Calculated properties

- Au3Zn in P-6m2: optB88-vdW bulk modulus K 154 GPa
- CaZnAl4 in F-43m, cubic, at the lattice parameters of CaMgAl4: HSE calculated band gap E_g 0.00 eV